## rhombohedral Li₂AgTlCl₆ [R3], Al incorporated on the Tl sublattice (Al_Tl), 1 in 4
HSE06 results
computed largest energy gap near the Fermi level: 2.682 eV
computed occupied-unoccupied gap: 2.682 eV

## (101)-oriented SrNi$_2$Si$_2$ surface [I4/mmm, no. 139], d$_{slab}$ = 11.2 Å
PBEsol results
computed band gap E$_g$: 0.00 eV

## Y$_2$NiGe$_6$ [Pm, no. 6], La-on-Y substitution (10-fold site), on 1 of 8 sublattice sites
r2SCAN+SOC results
D(E) averaged from about 0.4 eV below to about 0.4 eV above E$_F$: 0.263 states/eV per atom

## GeSe$_2$ [I$\bar{4}$2d, no. 122], neutral antisite Se on the Ge sublattice, simulation box of 30 atoms
r²SCAN results
mean outward relaxation of the nearest neighbours around the defect: 0.127 Å
maximum host-atom displacement Δr$_{max}$: 0.506 Å

## ordered In$_{0.5}$Ga$_{0.5}$P$_{0.75}$Sb$_{0.25}$ [P1, no. 1], neutral antisite In on the P sublattice (next to 1 Ga and 3 In), simulation box of 32 atoms
HSE06 results
computed occupied-unoccupied gap: 0.233 eV

## Pt2CuAl [P4/mmm], Cd substituting for Cu, 1 in 8
HSE06 results
D(E) averaged from about 0.4 eV below to about 0.4 eV above E$_F$: 0.171 states/eV per atom

## tetragonal Tl₂PtCl₄Br₂ [I4/mmm], (101)-oriented surface, 5.7 Å film
HISS results
computed band gap E$_g$: 3.34 eV

## (110)-oriented PdNi$_2$Al$_3$ surface [P4/mmm, no. 123], d$_{slab}$ = 10.3 Å
vdW-DF-cx results
D(E) averaged from about 0.2 eV below to about 0.2 eV above E$_F$: 0.441 states/eV per atom

## CsPSSe2 [Immm], (110) surface, 11.4 Å film
HISS results
computed band gap E$_g$: 3.00 eV

## (10$\bar{1}$1)-oriented Hf$_3$N$_2$ surface [R$\bar{3}$c, no. 167], d$_{slab}$ = 9.1 Å
LDA results
work function: 2.94 eV

## Ba6RhSb2 [P31m], neutral Rh-on-Sb antisite, 27-atom cell
PBEsol results
mean outward relaxation of the nearest neighbours around the defect: -0.142 Å
maximum host-atom displacement Δr$_{max}$: 0.247 Å

## δ-Pd$_2$Al$_3$, Nb-on-Pd substitution, on 1 of 18 sublattice sites
HSE06 results
ΔE$_{sub}$: 4.03 eV